DFT results

Au (Fm-3m), cleavage along the (111) plane, fracture between adjacent planes of atoms initially 2.38 Å apart | r2SCAN | traction at a rigid opening displacement of 1.4 Å 5.78 GPa | traction at a rigid opening displacement of 1.9 Å 3.20 GPa | traction at a rigid opening displacement of 2.6 Å 1.33 GPa | traction at a rigid opening displacement of 3.6 Å 0.26 GPa
Cu (Fm-3m), cleavage through a sheet of Y on Cu sites in the (111) plane, 4.52 Y per nm² or 1 per 4 primitive cells of the plane, neutral cell, cut between atomic planes 2.06 Å apart | r2SCAN | traction at a rigid opening displacement of 2.2 Å 3.79 GPa
TiSi2 (Fddd), cleavage along the (100) plane, C54-type structure, setting with b < a < c, cleavage between layers 0.62 Å apart, Si termination on both faces | r2SCAN (remark: r2SCAN probably overstates the clean faces' magnetism) | traction at a rigid opening displacement of 0.15 Å 12.8 GPa | traction at a rigid opening displacement of 0.3 Å 20.4 GPa | traction at a rigid opening displacement of 0.45 Å 24.2 GPa | traction at a rigid opening displacement of 0.6 Å 25.9 GPa | traction at a rigid opening displacement of 0.71 Å 26.2 GPa | traction at a rigid opening displacement of 0.8 Å 26.1 GPa
Ru (P63/mmc), (0001) cleavage through a layer of substitutional S on Ru sites, sulfur sheet concentration 3.95/nm², equivalent to 1 in every 4 primitive planar cells, neutral supercell, split at an interlayer distance of 2.13 Å | r2SCAN | traction at a rigid opening displacement of 2.2 Å 5.87 GPa
RuAl (Pm-3m), cleavage on the (111) plane, cut between atomic planes 0.86 Å apart, with Ru outermost on one side and Al on the other | r2SCAN (remark: r2SCAN probably overstates the clean faces' magnetism) | traction at a rigid opening displacement of 1.05 Å 31.3 GPa | traction at a rigid opening displacement of 1.4 Å 23.8 GPa | traction at a rigid opening displacement of 1.9 Å 15.1 GPa | traction at a rigid opening displacement of 2.6 Å 7.21 GPa | traction at a rigid opening displacement of 3.6 Å 2.01 GPa
RuSi (Pm-3m), cleavage along the (110) plane, cleavage across an interplanar gap of 2.06 Å, exposing Ru and Si atoms on each side | r2SCAN | traction at a rigid opening displacement of 1.05 Å 16.7 GPa | traction at a rigid opening displacement of 1.4 Å 11.8 GPa | traction at a rigid opening displacement of 1.9 Å 5.48 GPa | traction at a rigid opening displacement of 2.6 Å 1.96 GPa | traction at a rigid opening displacement of 3.6 Å 0.63 GPa
Si (Fd-3m), cleavage through a sheet of Mg on Si sites in the (111) plane, 1.95 Mg per nm² or 1 per 4 primitive cells of the plane, neutral cell, cut between atomic planes 2.36 Å apart | r2SCAN | traction at a rigid opening displacement of 0.25 Å 14.8 GPa | traction at a rigid opening displacement of 0.45 Å 18.7 GPa | traction at a rigid opening displacement of 0.59 Å 19.2 GPa | traction at a rigid opening displacement of 0.65 Å 19.2 GPa | traction at a rigid opening displacement of 0.9 Å 17.6 GPa | traction at a rigid opening displacement of 1.4 Å 11.4 GPa
GaAs (F-43m), cleavage along the (110) plane, cleavage across an interplanar gap of 2.00 Å, exposing Ga and As atoms on each side | r2SCAN | traction at a rigid opening displacement of 1.05 Å 13.8 GPa | traction at a rigid opening displacement of 1.4 Å 9.77 GPa | traction at a rigid opening displacement of 1.9 Å 5.02 GPa | traction at a rigid opening displacement of 2.6 Å 1.82 GPa | traction at a rigid opening displacement of 3.6 Å 0.37 GPa
AlN (P63mc), (10-10) cleavage with Li occupying interstitial sites on the fracture plane, wurtzite, 1.62 Li atoms/nm² (1 per 4 primitive surface cells), charge-neutral supercell, cleaved across an interlayer spacing of 1.79 Å, both faces terminated by Al and N | r2SCAN | traction at a rigid opening displacement of 0.25 Å 34.3 GPa | traction at a rigid opening displacement of 0.45 Å 38.7 GPa | traction at a rigid opening displacement of 0.65 Å 35.6 GPa | traction at a rigid opening displacement of 0.9 Å 28.6 GPa | traction at a rigid opening displacement of 1.4 Å 15.4 GPa | traction at a rigid opening displacement of 2.2 Å 4.68 GPa
Al3Sc (Pm-3m), cleavage along the (100) plane, L12 structure, cut between atomic planes 2.04 Å apart, with Al and Sc outermost on one side and Al on the other | r2SCAN | traction at a rigid opening displacement of 1.05 Å 17.6 GPa | traction at a rigid opening displacement of 1.4 Å 11.1 GPa | traction at a rigid opening displacement of 1.9 Å 4.08 GPa | traction at a rigid opening displacement of 2.6 Å 1.32 GPa | traction at a rigid opening displacement of 3.6 Å 0.53 GPa
Rh (Fm-3m), cleavage along the (110) plane, fracture between adjacent planes of atoms initially 1.34 Å apart | r2SCAN (remark: r2SCAN probably overstates the clean faces' magnetism) | traction at a rigid opening displacement of 1.05 Å 26.4 GPa | traction at a rigid opening displacement of 1.4 Å 20.1 GPa | traction at a rigid opening displacement of 1.9 Å 12.1 GPa | traction at a rigid opening displacement of 2.6 Å 5.36 GPa | traction at a rigid opening displacement of 3.6 Å 1.44 GPa
Mo (Im-3m), cleavage along the (110) plane, fracture between adjacent planes of atoms initially 2.23 Å apart | r2SCAN | traction at a rigid opening displacement of 0.15 Å 19.7 GPa | traction at a rigid opening displacement of 0.3 Å 31.4 GPa | traction at a rigid opening displacement of 0.45 Å 37.3 GPa | traction at a rigid opening displacement of 0.6 Å 39.3 GPa | traction at a rigid opening displacement of 0.8 Å 37.8 GPa | traction at a rigid opening displacement of 1.05 Å 32.5 GPa
Co (P63/mmc), (0001) cleavage with H occupying interstitial sites on the fracture plane, hydrogen sheet concentration 4.78/nm², equivalent to 1 in every 4 primitive planar cells, neutral supercell, split at an interlayer distance of 1.98 Å | PBEsol | traction at a rigid opening displacement of 0.25 Å 27.7 GPa | traction at a rigid opening displacement of 0.45 Å 34.3 GPa | traction at a rigid opening displacement of 0.52 Å 34.7 GPa | traction at a rigid opening displacement of 0.65 Å 33.6 GPa | traction at a rigid opening displacement of 0.9 Å 28.4 GPa | traction at a rigid opening displacement of 1.4 Å 16.2 GPa
NiAl (Pm-3m), cleavage along the (100) plane, interlayer spacing 1.43 Å at the cut, Ni termination on one face and Al on the other | r2SCAN (remark: r2SCAN probably overstates the clean faces' magnetism) | traction at a rigid opening displacement of 0.15 Å 13.6 GPa | traction at a rigid opening displacement of 0.3 Å 21.9 GPa | traction at a rigid opening displacement of 0.45 Å 26.8 GPa | traction at a rigid opening displacement of 0.6 Å 29.1 GPa | traction at a rigid opening displacement of 0.75 Å 29.5 GPa | traction at a rigid opening displacement of 0.8 Å 29.8 GPa
IrAl (Pm-3m), cleavage on the (100) plane, cut between atomic planes 1.50 Å apart, with Al outermost on one side and Ir on the other | r2SCAN | traction at a rigid opening displacement of 1.05 Å 33.0 GPa | traction at a rigid opening displacement of 1.4 Å 26.1 GPa | traction at a rigid opening displacement of 1.9 Å 17.2 GPa | traction at a rigid opening displacement of 2.6 Å 8.94 GPa | traction at a rigid opening displacement of 3.6 Å 2.85 GPa
Al (Fm-3m), (111) cleavage through a layer of substitutional Y on Al sites, yttrium sheet concentration 3.63/nm², equivalent to 1 in every 4 primitive planar cells, neutral supercell, split at an interlayer distance of 2.30 Å | r2SCAN | traction at a rigid opening displacement of 0.25 Å 9.73 GPa | traction at a rigid opening displacement of 0.45 Å 12.3 GPa | traction at a rigid opening displacement of 0.51 Å 12.4 GPa | traction at a rigid opening displacement of 0.65 Å 12.0 GPa | traction at a rigid opening displacement of 0.9 Å 10.2 GPa | traction at a rigid opening displacement of 1.4 Å 6.26 GPa